Calculated properties

Task: estimate the DD-PBE0 on HSE06 geometries result for a substitutional thallium atom (Tl<sub>Si</sub>) in Si (charge 0, spin 1/2, about C3v symmetry, nucleus: Si with 4 Si at 2.35 to 2.36 Å, 5.82 Å from the atom with the most spin, mean of 3 alike) (remark: probably depends on the cell's size; the isotropic part lacks core polarization).
Answer: isotropic ²⁹Si hyperfine parameter A<sub>iso</sub> -2.28 MHz and ²⁹Si anisotropic HFCC A<sub>aniso</sub> (A∥ = A<sub>iso</sub> + 2A_aniso) -1.63 MHz

Task: estimate the DD-PBE0 on HSE06 geometries result for P on Si's site next to a vacancy of C in 4H-SiC (space group P63mc) (4H polytype, charge 0, spin 1/2, on the quasi-cubic site of C and the quasi-cubic site of Si, about Cs symmetry, nucleus: Si with 3 C at 1.89 to 1.98 Å, 3.01 Å from the atom with the most spin, mean of 2 alike) (remark: the isotropic part lacks core polarization).
Answer: isotropic ²⁹Si hyperfine parameter A<sub>iso</sub> -46.0 MHz and ²⁹Si anisotropic HFCC A<sub>aniso</sub> (A∥ = A<sub>iso</sub> + 2A_aniso) -7.71 MHz

Q: What does PBEsol on HSE06 geometries give for Cu on Si's site in alpha-quartz SiO2 (space group P3221) (charge 0, spin 3/2, about C2 symmetry, nucleus: Si with 4 O at 1.61 Å, 5.84 Å from the atom with the most spin, mean of 2 alike) (remark: the isotropic part lacks core polarization)?
A: The isotropic ²⁹Si hyperfine parameter A<sub>iso</sub> is -0.72 MHz and the ²⁹Si anisotropic HFCC A<sub>aniso</sub> (A∥ = A<sub>iso</sub> + 2A_aniso) is -0.17 MHz.

Task: estimate the HSE result for C on Si's site in β-Si3N4 (space group P63/m) (charge -1, spin 1/2, about C1 symmetry, nucleus: Si with 4 N at 1.72 to 1.79 Å, 3.0 Å from the atom with the most spin) (remark: this charge is never the stable one; the isotropic part lacks core polarization).
Answer: isotropic ²⁹Si hyperfine parameter A<sub>iso</sub> -65.4 MHz and ²⁹Si anisotropic HFCC A<sub>aniso</sub> (A∥ = A<sub>iso</sub> + 2A_aniso) -3.93 MHz